Calculated properties

| formula | space group | system | theory | remark | result |
|---|---|---|---|---|---|
| CoSr<sub>2</sub>O<sub>2</sub>Br<sub>2</sub> | I4/mmm | nitrogen dopant on an oxygen site (NO), 1 in every 10 substituted | rVV10 | - | DOS near E<sub>F</sub> (about ±0.4 eV) 0.320 states/eV per atom; DOS spin polarization near E<sub>F</sub> -66.55 %; total magnetic moment per cell 12.13 μ_B; maximum site-projected spin moment 2.044 μ_B |
| Y4Ga2N | - | (001) film, about 15 Å thick (on the ordered crystal's own axes), with In for the outermost Y | HSE06 | doubtful | DOS near E<sub>F</sub> (about ±0.2 eV) 0.261 states/eV per atom |
| RuB<sub>2</sub> (ruthenium diboride) | Pmmn | niobium dopant on a ruthenium site (NbRu), 1 in every 8 substituted | optB88-vdW | - | DOS near E<sub>F</sub> (about ±0.4 eV) 0.215 states/eV per atom |
| 211 MAX phase AlTa<sub>2</sub>C (10-10) surface | - | film thickness 10.6 Å | r²SCAN | - | mean nearest-neighbour distance 2.302 Å; slab thickness d between the centres of the outermost atoms 9.329 Å; minimum interatomic distance 2.132 Å |
| LaGe<sub>3</sub> | R-3m | neutral interstitial helium (He<sub>i</sub>), periodic cell with 48 atoms | AM05 | - | DOS near E<sub>F</sub> (about ±0.4 eV) 0.478 states/eV per atom |
| SnPt<sub>3</sub>La | P2 | bismuth dopant on a tin site (BiSn), 1 in every 6 substituted | r²SCAN | - | DOS near E<sub>F</sub> (about ±0.4 eV) 0.406 states/eV per atom |
| Y3GaSe2 | Immm | (010) surface, 8.6 Å film | HSEsol | doubtful: it includes the strain energy of another functional's geometry | γ<sub>surf</sub> 0.8 J/m² |
| NbTiAlO<sub>6</sub> | Cc | cadmium dopant on an aluminum site (CdAl), 1 in every 4 substituted | PBEsol | - | ΔE<sub>sub</sub> 5.9 eV |
| Al<sub>2</sub>Ga<sub>4</sub>AsSb<sub>5</sub> | C2 | - | r²SCAN | - | volume per atom 28 Å3/atom |
| LaSO (110) surface | Cmce | film thickness 10.7 Å | LDA | - | E<sub>vac</sub> − E<sub>VBM</sub> 3.7 eV |
| Pt<sub>8</sub>Ti | I4/mmm | lithium dopant on a platinum site (LiPt) (next to 11 Pt and 1 Ti), 4.17% Li substitution | rev-vdW-DF2 | - | DOS near E<sub>F</sub> (about ±0.4 eV) 0.757 states/eV per atom |
| AlZr<sub>6</sub>O | R-3 | - | r²SCAN | - | volume per atom 20 Å3/atom |
| inverse Heusler CoFe<sub>2</sub>Ge | - | - | r²SCAN | doubtful: it includes the strain energy of another functional's geometry | E<sub>form</sub> -0.1 eV/atom |
| In<sub>5</sub>Rh<sub>2</sub> (100) surface | C2/m | film thickness 13.2 Å | r²SCAN | - | DOS near E<sub>F</sub> (about ±0.2 eV) 0.429 states/eV per atom |
| Al<sub>2</sub>MnCr | - | thin (110)-oriented layer, thickness ~10 Å, Cd replacing the outermost Al atoms | PBEsol | - | DOS near E<sub>F</sub> (about ±0.2 eV) 0.606 states/eV per atom |
| Al<sub>4</sub>AgCo<sub>2</sub>Ir (11-20) surface | R-3m | film thickness 8.4 Å | r²SCAN | - | WF 4.9 eV |